Simulation summary

elementary step cyclo[CH₂CH₂CH₂CH₂CH]* → cyclo[CH₂CH₂CH₂CHCH]* + H* on the Al/Sc-terminated Al₃Sc(111) surface
functional: r2SCAN+rVV10//rev-vdW-DF2
remark: not checked against measurements
reaction energy relative to isolated adsorbed species, without coadsorbate interactions: -0.06 eV

the gas-phase reaction Sr(triaz)2 → Sr(triaz) + triaz, triaz: 1,3-diisopropyltriazenido
functional: ωB97M(2)//PBE0-D3(BJ)
remark: not checked against measurements
DH_298 (bond dissociation enthalpy): 397.4 kJ/mol

AlMe3 adsorbed on α-cristobalite SiO2(101) with 2.4 OSiMe3 and 2.4 OH per nm², 0.61 intact molecules per nm²
functional: CCSD(T)-corrected RPA+rSE//r2SCAN+rVV10
remark: not checked against measurements; distant slab atoms move, so it may depend on the cell's size; one of several forms of this termination; counts from the monomer, though the vapour can be largely dimers
adsorption energy (negative if bound): -0.89 eV

h-BN, point defect Ru_{B}
functional: r2SCAN+rVV10
Bader charge on Ru for defect charge state q = +2: 1.46 e
Bader charge on Ru for defect charge state q = +1: 1.30 e
Bader charge on Ru for defect charge state q = 0: 1.12 e
Bader charge on Ru for defect charge state q = -1: 0.87 e
Bader charge on Ru for defect charge state q = -2: 0.65 e

hexafluorobutadiene adsorbed on Ir(111), with a quarter layer of O in fcc hollows (2×2), 0.98 intact molecules per nm²
functional: r2SCAN+rVV10
remark: at best metastable, as a reacted form is lower in r2SCAN+rVV10; a bond of the surface opens
total Bader charge summed over the adsorbate atoms, net of nuclear charge: 0.26 e
work function change upon adsorption: 0.47 eV

gas-phase dissociation GaMe(OAc)⁺ → Ga(OAc)⁺ + CH3
functional: ωB97M-V//ωB97X-D3(BJ)
remark: not checked against measurements
dissociation energy D_0: 3.68 eV

gas-phase electron-impact dissociative ionization InH₃(OH₂) + e⁻ → H⁺ + InH₂(OH₂) + 2e⁻
functional: PBE0-D3(BJ)//ωB97X-D3(BJ)
remark: not checked against measurements
thermochemical threshold at 0 K: 16.62 eV

bare a-InGaZnO₄ surface, surface Zn atom (bonded to 3 O, and to Cl of the adsorbate; 1.7 Å below the adsorbate-free surface's top heavy atom) beside reacted SiHCl3 (split into Cl2HSi (on O and Zn) and Cl (on Ga)), 0.86 nm⁻² coverage
functional: PBEsol ΔSCF on r2SCAN+rVV10 geometries
remark: its lab check passed, but had no case like this; one small patch, and a learned potential made the glass; other products may be lower
Zn 2p3/2 relative binding energy (substrate line set to zero): 0.48 eV

clean Si(001)-2×1, strained by −3.0% in its plane, reaction Ge2H6(g) → GeH3* + GeH3* (dissociative adsorption; the two halves go to facing atoms of two dimer rows) at whichever two nearby dimer atoms give the lowest path (bare Si and bare Si), 2.22 nm² cell
functional: transition-state theory on RPBE//r2SCAN+rVV10
remark: r2SCAN+rVV10 missed its lab check on barriers; a state with two lone dangling bonds may have a lower, spin-polarized form
base-10 logarithm of the per-site rate (s⁻¹, per free site) of barrier crossing from the gas at 1 Torr and 400 °C: -5.6
base-10 logarithm of the per-site rate (s⁻¹, per free site) of barrier crossing from the gas at 1 Torr and 600 °C: -3.8
base-10 logarithm of the per-site rate (s⁻¹, per free site) of barrier crossing from the gas at 1 Torr and 800 °C: -2.7
base-10 logarithm of the per-site rate (s⁻¹, per free site) of barrier crossing from the gas at 1 Torr and 1000 °C: -1.9

a free-standing (100) film of 6 cation layers cut from monoclinic (P21/c) Hf0.5Zr0.5O2, Hf and Zr in alternate planes, with 2 HF taken up on each face per 27 Å² cell
functional: LDA on r2SCAN+rVV10 geometries
remark: not checked against measurements
specific surface energy (mean of both faces, relative to the crystal and free HF at 0 K): -0.93 J/m2
energy with respect to the bulk monoclinic (P21/c) phase and isolated HF at 0 K: -266.6 meV per cation
integral adsorption energy per HF, starting from the uncovered film (negative for exothermic uptake): -2.442 eV

bare RuAl(110), F atom (bonded to Al of the surface) of reacted SF4 (split into FS (on Ru), F (on Al) and 2 × F (on Al and Ru)), coverage 1.00 per nm²
functional: r2SCAN ΔSCF on r2SCAN+rVV10 geometries
remark: its lab check passed, but had no case like this; other products may be lower
F 1s core-level binding energy relative to EF (calibrated against one experimental peak): 684.02 eV

the gas-phase ligand exchange SiH2Cl2 + SiH2Cl2 → SiHCl3 + SiH3Cl
functional: transition-state theory with Eckart tunneling on PW6B95-D3(BJ)//ωB97X-D3(BJ)
remark: not checked against measurements
common logarithm of the high-pressure limiting rate coefficient in cm³ molecule⁻¹ s⁻¹ at 100 °C: -37.1
common logarithm of the high-pressure limiting rate coefficient in cm³ molecule⁻¹ s⁻¹ at 200 °C: -32.3
common logarithm of the high-pressure limiting rate coefficient in cm³ molecule⁻¹ s⁻¹ at 300 °C: -29.1
common logarithm of the high-pressure limiting rate coefficient in cm³ molecule⁻¹ s⁻¹ at 400 °C: -26.9

gas-phase dissociative ionization e⁻ + AlHEt2 → AlHEt + C2H5⁺ + 2 e⁻
functional: PBE0-D3(BJ)//ωB97X-D3(BJ)
remark: not checked against measurements
thermochemical threshold at 0 K: 11.23 eV

HNEt2 adsorbed on bare Cu(111), 1.14 intact molecules per nm²
functional: r2SCAN+rVV10
remark: this method missed its lab check
adsorption energy (negative if bound): -1.09 eV

clean α-Al₂O₃(0001), surface Al atom (bonded to 3 O, and to F of the adsorbate; 0.2 Å above the adsorbate-free surface's top heavy atom) beside intact adsorbed CF4, 0.73 nm⁻² coverage
functional: r2SCAN ΔSCF on r2SCAN+rVV10 geometries
remark: its lab check passed, but had no case like this; its calibration, in a metal, may not carry over
aluminum 2p3/2 ionisation energy referred to the adsorbate-free surface's vacuum level after calibration against a single measured line: 79.09 eV

amorphous Ga-Zn-O with Ga:Zn = 5:1, Ga atom (neighbours O at 1.85, 1.88, 1.89, 1.93 and 2.26 Å; nearest metal Ga at 3.08 Å; 3.48 Å from the defect) at interstitial H (charge +1; as a hydroxyl; nearest metals Ga at 2.3 Å, Ga at 2.4 Å, Zn at 2.4 Å, Ga at 2.7 Å and Ga at 2.8 Å)
functional: HSE06 ΔSCF on r2SCAN geometries
remark: not checked against measurements; a learned potential made the glass; without the cell's charged background, about 0.2 eV higher per unit of positive charge
Ga 2p BE shift vs. mean Ga BE of the defect-free film: -0.09 eV

hydroxylated (1̄11) surface of monoclinic HfO₂ with 2.3 terminal and 2.3 bridging OH groups per nm², surface Hf atom (bonded to 7 O; 1.8 Å below the adsorbate-free surface's top heavy atom) beside reacted tBuCOOH (split into C5H9O2 (on Hf) and H (on O)), 0.76 nm⁻² coverage
functional: r2SCAN ΔSCF on r2SCAN+rVV10 geometries
remark: its lab check passed, but had no case like this; its calibration, in a metal, may not carry over; other products may be lower; less sure for a transition metal in a compound
hafnium 4f7/2 ionisation energy referred to the adsorbate-free surface's vacuum level after calibration against a single measured line: 21.50 eV

decomposition of adsorbed SiH₂OC(CH₃)(CHC(CH₃)(O)) to adsorbed acetylacetonate and adsorbed SiH₂ on the silicon-terminated (111) surface of NiSi₂, acac: acetylacetonate
functional: harmonic transition-state theory on RPBE//rev-vdW-DF2
base-10 logarithm of the forward reaction rate constant in s⁻¹ at 200 °C: 6.8
base-10 logarithm of the forward reaction rate constant in s⁻¹ at 300 °C: 8.2
base-10 logarithm of the forward reaction rate constant in s⁻¹ at 400 °C: 9.2
log10 kb (s⁻¹ per site, unit coverages) at 300 °C: 8.8

gaseous VOF, name: fluorooxovanadium
functional: ωB97X-D3(BJ)
zero-point energy: 0.115 eV

Rh [Fm3̄m], point defect Ti_{Rh}
functional: LAK + defect scattering theory
residual resistivity per atomic percent in the dilute limit: 2.72 μΩ cm per at.%

Ta [Im-3m], (5 5 -2) surface, unreconstructed, vicinal to (110)
functional: DFT-PBEsol
remark: not checked against measurements
specific surface energy: 2.87 J/m2

Y₂Ni₁₂As₇ (yttrium nickel arsenide) [P6̄], crystal structure from r2SCAN
functional: LAK
ballistic conductance per unit area across the (0001) plane: 0.402 ×10¹⁵ S/m²
ballistic conductance per unit area across the (101̄0) plane: 0.177 ×10¹⁵ S/m²
ballistic conductance per unit area across the (112̄0) plane: 0.179 ×10¹⁵ S/m²
ballistic conductance per unit area across the (101̄1) plane: 0.379 ×10¹⁵ S/m²

amorphous oxide with a metal composition of In:Ga:Zn = 1:3:2, O atom (bonded to 2 Ga and 1 Zn; 3.10 Å from the defect) at an O vacancy holding one H (charge -1; as H on metal; the missing O was bonded to 2 Ga and 1 Zn; nearest metals Zn at 1.2 Å, Ga at 1.8 Å, Ga at 2.2 Å, Zn at 3.1 Å and Zn at 3.6 Å)
functional: DFT-r2SCAN
remark: such values missed their lab check; a learned potential made the glass; metals trap two of the electrons, and in HSE06 such forms are almost never as stable as charge +1; includes a lasting rearrangement of the glass
¹⁷O quadrupole coupling constant (C_Q): 4.04 MHz
EFG asymmetry parameter η: 0.12

non-polar orthorhombic (Pbcn) Hf0.5Zr0.5O2 with La on 12.5% of the cation sites and F on 6.25% of the anion sites, stress-free, one quasi-random Hf14Zr14La4O60F4 cell
functional: HSE06 on r2SCAN+rVV10 geometries
remark: not checked against measurements
energy referenced to the polar Pca21 structure: 17.7 meV per formula unit

Ni/Si-terminated NiSi(111) with adsorbed SiI₃
functional: rev-vdW-DF2
remark: this method missed its lab check
formation energy w.r.t. HI(g) + SiH₄(g) + H₂(g): -3.73 eV

protonolysis reaction WF₆(g) + CH₃OH(g) → W(CH₃O)F₅(g) + HF(g)
functional: ωB97X-D3(BJ)
Δ‡S at 298 K and 1 bar (singlet PES, referenced to separated reactants): -149.3 J/(mol K)
ZPE contribution to ΔH‡ relative to the separated reactants on the singlet surface: -0.4 kJ/mol

antiparallel-stacked SnSe₂ bilayer in the AbC AcB configuration, with +4% biaxial strain applied, stacking notation starts at the bottom, capitals mark anions
functional: HSE06 on r2SCAN+rVV10 geometries
remark: not checked against measurements
calculated Eg: 1.34 eV

Zr₃Al intermetallic [Pm3̄m], exchange of a host Zr atom with a neighboring Zr vacancy, jump vector (0.5, 0, 0.5) in fractional coordinates, jump length 3.1 Å
functional: DFT-PBEsol
remark: not checked against measurements
migration barrier: 1.03 eV

Si2ON2 [Cmc21], C on N's site, with the pure elements as reservoirs
functional: rev-vdW-DF2 with HSE06 band edges
remark: not checked against measurements
defect formation enthalpy with the Fermi energy at midgap: 3.08 eV
equilibrium charge state for a mid-gap Fermi level: -1 e

a-Si₃N₄ surface bearing 4.3 NH₂ groups and 4.3 NH groups per nm², H2 adsorbed on a full inhibitor layer of benzotriazole (bound by benzotriazole + NH2* → C6H4N3* + NH3; 3.4 per nm²), 1.16 nm² supercell
functional: HSE06-D3(BJ)//r2SCAN+rVV10
remark: r2SCAN+rVV10 missed its lab check on layers' densities and losses; one patch of a glass that a learned potential made; the slab has a lower form
molecular adsorption energy (negative if bound): -0.14 eV

Cu2O(100) with 5.6 bridging OH per nm² (a model of copper's native oxide), reaction HfCpCl3 → Hf(C5H5)Cl2* + Cl* (with one of the surface's OH pulled off it and onto the Hf, so that the unit has no bond to the surface; HfCpCl3 = trichloro(cyclopentadienyl)hafnium), 1.43 nm² cell
functional: r2SCAN+rVV10
remark: this method missed its lab check on barriers; an approximate top, which may be no true saddle; includes a rearrangement of the surface
barrier height measured from the adsorbed state: 0.18 eV

gas-phase dissociation As(vinyl)⁻ → As + C2H3⁻
functional: ωB97M-V//ωB97X-D3(BJ)
remark: not checked against measurements
dissociation energy D_0: 3.21 eV